DFT results

SrGaAsO (space group R3m) | an independent-particle absorption spectrum (r2SCAN, shifted to HSE06's gap) (remark: by direct transitions alone, 0.10 eV above the indirect gap) | E(α = 1 μm⁻¹) 2.04 eV
RbInSiO4 (space group Pna21), gap: HSE06, wavelength: 589, thickness: 500 | r2SCAN+rVV10 with independent particles and HSE06's gap, where absorption reaches 1 per μm (remark: 0.68 eV above the gap) | E(α = 1 μm⁻¹) 5.42 eV
ScAlCO (space group R-3m) | r2SCAN+rVV10 with independent particles and HSE06's gap, where absorption reaches 1 per μm (remark: by direct transitions alone, 1.73 eV above the indirect gap) | E(α = 1 μm⁻¹) 2.91 eV
Ba2HfSnO6 (space group Fm-3m) | r2SCAN with independent particles and HSE06's gap, where absorption reaches 1 per μm (remark: 0.38 eV above the gap) | E(α = 1 μm⁻¹) 6.21 eV